Simulation summary

According to PET-OMat-S (machine-learned potential), LaZrNi4Ga2 [P-6m2] has an E_form of -0.53 eV per atom.
According to hybrid DFT (HSE06), Ag substituting for Cd (site 2 of 2) in Al3 Cd2 In1 O8 [Cm, no. 8] (sublattice concentration 1/4) has a cell length a of 17.93 Å, a length of lattice vector b of 3.182 Å, a lattice constant c of 5.546 Å, an average nearest-neighbor distance at the 4-coordinate dopant site of 2.162 Å and a ΔV_atom/V_atom of -0.759 %.
At the DFT (r2SCAN) level, Pd2 Pt7 [P-31m, no. 162] shows a volume per atom of 15.2 Å³/atom.
At the DFT (PBEsol) level, a (001)-oriented surface of Ni2 P1 Pd1 [Cmcm, no. 63] (13.0 Å slab) shows an E_surf of 2.20 J m⁻².
At the AM05+U level, tusionite (MnB2SnO6) shows a highest spin moment of any atom of 4.686 Bohr magnetons.
At the DFT (PBEsol) level, Zr3AgZn2 [P4/mmm] (remark: doubtful: the k-mesh, or the interpolation on it, may be too coarse) shows a cell length a of 3.124 Å and a lattice constant c of 11.24 Å.
According to DFT (r2SCAN), Ti substituting for Sn in stannite Ag2ZnSnS4 (sublattice concentration 1/4) has a substitutional energy of -2.65 eV.
At the vdW-DF-cx level, the (110) surface of TaCuZn2 [P4mm] (5.9 Å film) shows a vacuum work function of 3.87 eV.
According to DFT (r2SCAN), the (101) surface of TiCo8 [I4/mmm] (9.5 Å film) (remark: doubtful) has an E_surf of 2.60 J m⁻².
According to DFT-LDA, Ti substituting for Nb (8-fold site) in Na1 Nb3 O8 [Ibam, no. 72] (sublattice concentration 1/6) (remark: doubtful: it includes the strain energy of another functional's geometry) has a substitutional energy of 1.93 eV.
According to PBEsol+SOC, Li9Mg2CoO3 [P-3m1] has an electronic density of states near the Fermi level (within about 0.4 eV) of 0.527 states/eV per atom, a highest spin moment of any atom of 1.505 Bohr magnetons and a maximum absolute local orbital moment of 0.431 Bohr magnetons.
According to hybrid DFT (HSE06), neutral antisite Nb on the Mo sublattice (site 1 of 3) in Al4 Mo11 Nb1 [I-42m, no. 121] (supercell size: 32 atoms) has an electronic density of states near the Fermi level (within about 0.4 eV) of 0.295 states/eV per atom.
According to DFT (PBEsol), the (100) surface of Mn5Ge [Cmmm] (7.4 Å film) (remark: doubtful) has an electronic density of states near the Fermi level (within about 0.2 eV) of 1.084 states/eV per atom, a spin polarization near EF of 11.41 % and a highest spin moment of any atom of 2.373 Bohr magnetons.
At the MACE-MPA-0 (machine-learned potential) level, a neutral Cu-on-Ni antisite in CuCoNiS4 [Imma] (28-atom cell, from the pure elements) shows an energy of formation of 1.17 eV.
At the r²SCAN+rVV10 level, a (010)-oriented surface of Cu1 V9 [Cmmm, no. 65] (5.9 Å slab) shows an E_surf of 2.86 J m⁻².
According to DFT (PBEsol), a (110)-oriented surface of S1 Sb4 Sc5 [I4/mmm, no. 139] (11.4 Å slab) has an electronic density of states near the Fermi level (within about 0.2 eV) of 0.273 states/eV per atom.